DFT results

PBEsol0 gives trigonal KGeO6I (No. 149) (+2.4% strain along [1-100], no Poisson relaxation) a calculated band-gap energy of 5.43 eV.

r2SCAN meta-GGA gives monoclinic AgCdI3 (No. 12) a calculated band-gap energy of 2.16 eV.

DFT-LDA gives tetragonal Na2TeO4 (sodium tellurate(VI)) (No. 139) a calculated band-gap energy of 1.29 eV.

HSE06 hybrid DFT predicts that orthorhombic HfSnGe2O8 (No. 44) has a calculated band-gap energy of 3.48 eV.

HISS gives tetragonal ordered In0.5Ga0.5Sb (No. 129) a calculated band-gap energy of 0.00 eV. In experiments on In0.5Ga0.5Sb (alloy, F-43m), the band gap is 0.43 eV.

HSE06 hybrid DFT predicts that rhombohedral Pt3Sn2S2 (No. 166) has a calculated band-gap energy of 0.00 eV.

HSE06 hybrid DFT gives rhombohedral ordered GaP0.8Sb0.2 (No. 160) a calculated band-gap energy of 0.64 eV.

DFT (PBEsol) gives monoclinic ordered Mg0.8Zn0.2O (No. 12) a calculated band-gap energy of 3.45 eV.

HSE06 hybrid DFT gives monoclinic CaMg5Se6 (No. 12) (at 4 GPa) a calculated band-gap energy of 3.15 eV.

r²SCAN+D3(BJ)-ATM+SOC predicts that tetragonal PdPt3Zn4 (No. 123) (cell parameters taken from PdAu3Zn4) has a calculated band-gap energy of 0.00 eV.

WC predicts that BaScAu2Ga2 (P-3m1) has a calculated band-gap energy of 0.00 eV.

HSE06 hybrid DFT gives AlBP2 (P-4m2) a calculated band-gap energy of 1.40 eV.

DFT (PBEsol) gives Pt2Cu2AsPS4 (Cm) (at 8 GPa) a calculated band-gap energy of 0.00 eV.

LAK gives anatase TiO2 (I41/amd) a calculated band-gap energy of 2.68 eV. In the lab, TiO2 (I41/amd) shows a band gap of 3.3 eV (anatase).

r2SCAN meta-GGA gives hexagonal MgPtP (No. 187) (cell parameters taken from MgNiP) a calculated band-gap energy of 0.00 eV.

DFT-LDA gives cubic NbCo2Cu (No. 225) a calculated band-gap energy of 0.00 eV.